formula & space group & case & functional & calculated band gap E$_{g}$ [eV] \\
\hline
PuPt$_{5}$ & P6/mmm & - & r²SCAN & 0.00 \\
Ta0.75Nb0.25ON & P21/c & random alloy & HSE06 & 2.98 \\
Sr$_{x}$Ca$_{1-x}$Ta$_{2}$O$_{6}$ (x = 0.75) & Pnma & random solid solution & HSE06 & 4.94 \\
CaCo$_{x}$Mg$_{1-x}$Si$_{2}$O$_{6}$ (x = 0.5) & C2/c & random solid solution & HSE06 & 4.78 \\
NbVP & Pnma & - & r²SCAN & 0.00 \\
SrCuTe$_{x}$S$_{1-x}$F (x = 0.733) & P4/nmm & random solid solution & HSE06 & 2.54 \\
WTe0.5Se1.5 & P63/mmc & random alloy & HSE06 & 1.47 \\
NiW$_{x}$Mo$_{1-x}$O$_{4}$ (x = 0.625) & P2/c & random solid solution & HSE06 & 3.57 \\
parkerite-type Rh$_{3}$Bi$_{2}$Se$_{2}$ & - & - & r²SCAN & 0.00 \\
AgGa$_{x}$In$_{1-x}$O$_{2}$ (x = 0.633) & R$\bar{3}$m & random solid solution & HSE06 & 1.82 \\
Hg$_{x}$Mg$_{1-x}$Te (x = 0.257) & F$\bar{4}$3m & random solid solution & HSE06 & 2.13 \\
AgMg$_{2}$GaS$_{4}$ & I$\bar{4}$2m & - & r²SCAN & 2.62 \\